DFT results

formula; symmetry; case; theory; result; measured
RbLiSe2; P63/mmc; -; GGA-PBEsol; "ρ 3.733 g/cm3; mean distance to the closest neighbouring atom 2.833 Å; cell length a 5.108 Å; cell parameter along the c axis 9.854 Å; average distance from Rb to its 6 nearest neighbors 3.197 Å"; -
HfZr2MoC4; Cm, monoclinic; -; r²SCAN; "ρ 8.181 g/cm3; mean distance to the closest neighbouring atom 2.260 Å; cell length a 12.59 Å; unit-cell edge length b 3.227 Å; cell parameter along the c axis 5.610 Å; β (conventional cell) 116.0 degrees"; -
Cd3SSeTe; Cm, monoclinic; -; GGA-PBE; "ρ 5.231 g/cm3; mean distance to the closest neighbouring atom 2.642 Å; cell length a 14.66 Å; unit-cell edge length b 4.421 Å; cell parameter along the c axis 6.231 Å; β (conventional cell) 115.1 degrees"; -
Co2Pt3Ni3; Pmmm, orthorhombic; -; GGA-PBEsol; "ρ 14.84 g/cm3; mean distance to the closest neighbouring atom 2.542 Å; cell length a 3.605 Å; unit-cell edge length b 3.697 Å; cell parameter along the c axis 7.383 Å; average distance from Co to its 12 nearest neighbors 2.592 Å"; -
TiSeTe; P3m1, trigonal; -; GGA-PBEsol; "ρ 6.044 g/cm3; mean distance to the closest neighbouring atom 2.600 Å; cell length a 3.573 Å; cell parameter along the c axis 6.324 Å; average distance from Ti to its 6 nearest neighbors 2.642 Å"; TiSeTe (CdI2 type, P-3m1): density 5.79 g/cm³ (X-ray diffraction)
YAgMg; P63/mmc, hexagonal; -; r²SCAN; "ρ 5.308 g/cm3; mean distance to the closest neighbouring atom 2.983 Å; cell length a 4.907 Å; cell parameter along the c axis 6.634 Å; average distance from Mg to its 10 nearest neighbors 3.151 Å"; -
L10 PtFe; P4/mmm, tetragonal; -; GGA-PBE; "ρ 14.89 g/cm3; mean distance to the closest neighbouring atom 2.695 Å; cell length a 2.726 Å; cell parameter along the c axis 3.767 Å; average distance from Pt to its 12 nearest neighbors 2.705 Å"; "a = 2.72, c = 3.72 Å (tetragonal, primitive tetragonal cell, X-ray powder diffraction); PtFe (tetraferroplatinum, tetragonal, P4/mmm): density 15.16 g/cm³"
Ca2Mg2As2IBr; Pmm2; 2 + 2 superlattice; GGA-PBEsol; "ρ 2.975 g/cm3; mean distance to the closest neighbouring atom 2.695 Å; cell length a 4.542 Å; unit-cell edge length b 4.715 Å; cell parameter along the c axis 25.30 Å; average distance from I to its 4 nearest neighbors 3.097 Å"; -
InGa3P4; Pmm2; -; GGA-PBEsol; "ρ 4.363 g/cm3; mean distance to the closest neighbouring atom 2.376 Å; cell length a 3.915 Å; unit-cell edge length b 7.852 Å; cell parameter along the c axis 5.545 Å; average distance from P to its 4 nearest neighbors 2.403 Å"; -
Sr2CuO2Te; P4/mmm, tetragonal; -; GGA-PBE; "ρ 5.492 g/cm3; mean distance to the closest neighbouring atom 2.462 Å; cell length a 4.033 Å; cell parameter along the c axis 7.408 Å; average distance from Sr to its 4 nearest neighbors 2.602 Å"; -
Cd4S2TeSe; P-4m2, tetragonal; 1 + 1 superlattice; GGA-PBEsol; "ρ 5.364 g/cm3; mean distance to the closest neighbouring atom 2.591 Å; cell length a 4.300 Å; cell parameter along the c axis 12.06 Å; average distance from Te to its 4 nearest neighbors 2.776 Å; average distance from Se to its 4 nearest neighbors 2.632 Å"; -
Li2Ag3Au3; P-6m2, hexagonal; 1 + 1 superlattice; GGA-PBEsol; "ρ 12.14 g/cm3; mean distance to the closest neighbouring atom 2.778 Å; cell length a 5.590 Å; cell parameter along the c axis 4.692 Å; average distance from Ag to its 12 nearest neighbors 2.823 Å; average distance from Au to its 12 nearest neighbors 2.823 Å"; -
Cs2Sn2IBr4Cl; P4/mmm, tetragonal; 2 + 2 superlattice; r²SCAN; "ρ 4.030 g/cm3; mean distance to the closest neighbouring atom 3.111 Å; cell length a 5.851 Å; cell parameter along the c axis 23.71 Å; average distance from I to its 2 nearest neighbors 3.190 Å; average distance from Cl to its 2 nearest neighbors 2.738 Å"; -
TaNbSeSTe2; P3m1, trigonal; 1 + 1 superlattice; r2SCAN+D3(BJ); "ρ 7.378 g/cm3; mean distance to the closest neighbouring atom 2.620 Å; cell length a 3.536 Å; cell parameter along the c axis 13.31 Å; average distance from S to its 3 nearest neighbors 2.473 Å; average distance from Se to its 3 nearest neighbors 2.588 Å"; -
PbSnSSe; R3m, rhombohedral; -; GGA-PBEsol; "ρ 6.985 g/cm3; mean distance to the closest neighbouring atom 2.925 Å; cell length a 4.188 Å; cell parameter along the c axis 20.52 Å; average distance from Se to its 6 nearest neighbors 3.003 Å"; -
Sr6SnGeO2; Pmma, orthorhombic; 2 + 2 superlattice; GGA-PBEsol; "ρ 4.844 g/cm3; mean distance to the closest neighbouring atom 2.722 Å; cell length a 7.137 Å; unit-cell edge length b 5.047 Å; cell parameter along the c axis 14.26 Å; average distance from Sn to its 12 nearest neighbors 3.587 Å"; -
HfTiO4; I-4m2; 1 + 1 superlattice; GGA-PBE; "ρ 6.213 g/cm3; mean distance to the closest neighbouring atom 1.995 Å; cell length a 3.907 Å; cell parameter along the c axis 10.17 Å; average distance from Ti to its 6 nearest neighbors 1.989 Å; average distance from Hf to its 6 nearest neighbors 2.073 Å"; HfTiO4 (Pbcn): density 7.21 g/cm³
AlFe2; Fd-3m; -; GGA-PBEsol; "ρ 6.456 g/cm3; mean distance to the closest neighbouring atom 2.461 Å; cell length a 6.583 Å; average distance from Al to its 16 nearest neighbors 2.760 Å"; -
FeCoPd; P3m1, trigonal; -; GGA-PBEsol; "ρ 9.923 g/cm3; mean distance to the closest neighbouring atom 2.484 Å; cell length a 2.630 Å; cell parameter along the c axis 6.178 Å; average distance from Pd to its 12 nearest neighbors 2.632 Å"; -
IrPt; P-3m1, trigonal; 3 + 3 superlattice; GGA-PBEsol; "ρ 22.11 g/cm3; mean distance to the closest neighbouring atom 2.709 Å; cell length a 2.735 Å; cell parameter along the c axis 13.47 Å; average distance from Pt to its 12 nearest neighbors 2.760 Å; average distance from Ir to its 12 nearest neighbors 2.720 Å"; -
Na2Ag2TeSe; P4/nmm, tetragonal; 2 + 2 superlattice; GGA-PBEsol; "ρ 5.633 g/cm3; mean distance to the closest neighbouring atom 2.872 Å; cell length a 4.351 Å; cell parameter along the c axis 14.58 Å; average distance from Se to its 9 nearest neighbors 2.951 Å; average distance from Te to its 9 nearest neighbors 3.029 Å"; -
ZrWSn2Se4S4; P2; 2 + 2 superlattice; r²SCAN; "ρ 5.245 g/cm3; mean distance to the closest neighbouring atom 2.526 Å; cell length a 7.322 Å; unit-cell edge length b 7.626 Å; cell parameter along the c axis 10.85 Å; β (conventional cell) 91.13 degrees"; -
PtAu; P4/mmm, tetragonal; 1 + 1 superlattice; GGA-PBE; "ρ 19.48 g/cm3; mean distance to the closest neighbouring atom 2.840 Å; cell length a 2.840 Å; cell parameter along the c axis 4.144 Å; average distance from Pt to its 12 nearest neighbors 2.870 Å; average distance from Au to its 12 nearest neighbors 2.870 Å"; -
NaTaO3; Amm2; -; r²SCAN; "ρ 6.784 g/cm3; mean distance to the closest neighbouring atom 2.075 Å; cell length a 3.944 Å; unit-cell edge length b 5.585 Å; cell parameter along the c axis 5.600 Å; average distance from Ta to its 6 nearest neighbors 1.977 Å"; NaTaO3 (perovskite type, Pnma): density 7.119 g/cm³ (X-ray cell volume)